First-principles data

Crystal	Method	Remark	log10 of the high-pressure-limit rate constant (cm³ molecule⁻¹ s⁻¹) at 100 °C	log10 of the high-pressure-limit rate constant (cm³ molecule⁻¹ s⁻¹) at 200 °C	log10 of the high-pressure-limit rate constant (cm³ molecule⁻¹ s⁻¹) at 300 °C	log10 of the high-pressure-limit rate constant (cm³ molecule⁻¹ s⁻¹) at 400 °C
gas-phase proton-transfer ligand exchange between WO2Cl2 and (CH3)3CNH2 forming WO2((CH3)3CNH)Cl + HCl	transition-state theory with Eckart tunneling on PW6B95-D3(BJ)//ωB97X-D3(BJ)	the same calculation in ωB97M-V missed its lab check on rates	-20.4	-19.4	-18.7	-18.2